In experiments on Ag2O (Pn-3m), the band gap is 1.2 eV. When cubic Ag2O (Pn-3m) is calculated with GW (G0W0 from HSE06), the computed minimum vertical gap between the valence and conduction bands is 1.78 eV, the QP renormalization factor Z_VBM is 0.77 and the QP weight at the CBM is 0.80. When RuPS (P2_1/c, no. 14) is calculated with DFT-HSE06, the computed minimum vertical gap between the valence and conduction bands is 1.82 eV and the computed SOC-corrected band gap is 1.23 eV.